Simulation summary

formula	space group	functional	plasma frequency [eV]	rms Fermi velocity [×10⁵ m/s]	resistivity times mean free path [×10⁻¹⁶ Ω m²]	lowest plasma frequency [eV]	highest plasma frequency [eV]	resistivity times mean free path along best axis [×10⁻¹⁶ Ω m²]
triclinic Au6GaGe	#2	r2SCAN meta-GGA	6.06	9.01	12.8	5.33	6.59	10.9
CaPt7Bi2P2	I4/mmm	r2SCAN meta-GGA	4.08	5.29	18.3	3.40	4.38	16.3